Computed values

[r²SCAN] diamond cubic silicon (Fd-3m), complex of an interstitial C atom and an interstitial N atom, charge 0, Cs symmetry, atom: the defect's N, with 3 Si as neighbours: on-site force constant (stiffest axis, with all other atoms held) = 46.8 eV/Å², on-site force constant (middle axis, with all other atoms held) = 21.1 eV/Å², on-site force constant (softest axis, with all other atoms held) = 4.17 eV/Å²